Calculated properties

crystal, symmetry, case, method, remark, result
WMoSTe₃, No. 6, -, HSE06+D3, -, mean atomic volume 23.5 Å³/atom
LaAsP, No. 14, -, PET-MAD-S 1.6 (machine-learned potential), -, formation energy per atom -1.23 eV atom⁻¹
BaPt₃(101̄0), No. 166, 7.9 Å thick film, r2SCAN+SOC, doubtful: it includes the strain energy of another functional's geometry, surface energy 1.55 J m⁻²
BiGaSe₃(0 0 1), No. 11, 20.0 Å thick film, r²SCAN, -, calculated VBM–CBM gap 0.81 eV
HfZrTi₂N₄(1 1 0), No. 99, 6.6 Å thick film, DFT-LDA, -, electron work function 2.67 eV
Au₈Al₃, No. 167, "Pb_Al (site 3 of 3), 1-in-12 replacement", r²SCAN, -, cell parameter a 7.852 Å; c-axis length 42.63 Å; average distance from the impurity site to the 10 nearest atoms 2.992 Å; lattice volume change on a per-atom basis 2.654 %
Sc₄PdZnGa₂, -, "(112̄0) slab, slab thickness ca. 9 Å, Miller indices {110} referred to the underlying cubic lattice", vdW-DF3-opt1, -, electron work function 3.84 eV
V₅Au(1 0 0), No. 65, 6.5 Å thick film, mBEEF, -, electron work function 4.83 eV
Ba₃Mn₃Zn₃Se₈S, No. 12, near pair, r2SCAN+rVV10, not the ground state; doubtful: it includes the strain energy of another functional's geometry, pair interaction energy (negative = attractive) -0.008 eV
Nb3As2P, Imm2, "(010) surface, 15.2 Å film", GAM, doubtful: it includes the strain energy of another functional's geometry, surface energy 2.40 J m⁻²
BaSc2O4, I41/amd, "Pb substituting for Sc, 1 in 8", r²SCAN, -, ΔE_sub 7.19 eV
Fe₂MnSnN, No. 123, -, vdW-DF2, "doubtful: the run may have ended in a false, metastable or unconverged electronic or spin state", density of states N(E) averaged over approximately E_F ± 0.4 eV 1.182 states/eV per atom; spin polarization near the Fermi level 0.79 %; largest on-site spin moment 0.131 μB
Ba₂Ag₂Zn₄GaPb, No. 5, -, GGA-PBEsol, -, density of states N(E) averaged over approximately E_F ± 0.4 eV 0.518 states/eV per atom; energy relative to the composition-weighted average of BaAgZn₂Ga and BaAgZn₂Pb in their Imm2 forms -12.57 meV/atom
BaSrAgBi, F-43m, "(110) surface, 11.5 Å film", r²SCAN, -, electron affinity 2.70 eV
CdHg₄STe₄, No. 44, -, Stillinger-Weber (force field), -, mean atomic volume 31.8 Å³/atom
Sr₂Sc₂O₅, No. 12, "neutral Oᵢ, 36-atom host supercell, chemical potentials taken from the elemental phases", r²SCAN, -, formation energy -0.28 eV
Ta₈Nb(1 1 0), No. 139, 13.9 Å thick film, mBEEF, -, density of states N(E) averaged over approximately E_F ± 0.2 eV 1.360 states/eV per atom
As₇P, No. 1, -, PET-OMat-S (machine-learned potential), doubtful: it includes the strain energy of another functional's geometry, enthalpy of mixing ΔH_mix with respect to pure Cmce phosphorus and Cmce arsenic 14.46 meV/atom
Zn₅NiSe₈, No. 216, -, WC, doubtful: it includes the strain energy of another functional's geometry, formation energy per atom -0.23 eV atom⁻¹
BiTe₂, No. 12, "isolated sheet, layer count 2", optB86b-vdW, -, electron affinity 4.09 eV
WCr(0 0 1), No. 74, 12.8 Å thick film, r2SCAN+rVV10, -, surface energy 3.75 J m⁻²
FePt₅Ni₆, No. 71, -, PET-OMat-S (machine-learned potential), -, mean atomic volume 13.0 Å³/atom
Fe₂AlSi, No. 221, "neutral Fe_Al (8-fold site), 32 atoms/cell", PBEsol+DMFT, -, long-time d-shell moment in the paramagnet (maximum over sites) 2.198 μB; largest instantaneous d-shell magnetic moment 2.527 μB
CaPtGa(112̄0), No. 187, 6.4 Å thick film, HISS, doubtful: it includes the strain energy of another functional's geometry, surface energy 1.10 J m⁻²